With rev-vdW-DF2, we obtain for the decomposition of surface-bound MoOCl$_4$ to surface-bound MoOCl$_3$ and Cl on Mo(110) with 3.6 coadsorbed C$_2$H$_5$ per nm² (supercell area of 1.12 nm²) (remark: this method missed its lab check on clean surfaces' barriers; the layer rearranges into a higher form than its reference, and a lower one may exist; an adsorbed state may be short-lived; it may split as it lands) a barrier height from the adsorbed reactant to the transition state of 0.13 eV.